First-principles data

- the gas-phase dissociative electron attachment e⁻ + C2F5COF → C2F5 + FCO⁻ (much stretched), parent molecule: pentafluoropropionyl fluoride: r2SCAN-D4//ωB97X-D3(BJ) (remark: not checked against measurements) thermochemical threshold energy at 0 K 1.32 eV
- gas-phase dissociative ionization e⁻ + Sb(OEt)2 → Sb(OEt)⁺ + OEt + 2 e⁻: B2GP-PLYP-D3(BJ)//ωB97X-D3(BJ) (remark: not checked against measurements; a structure keeps a stray imaginary mode) thermochemical threshold energy at 0 K 10.36 eV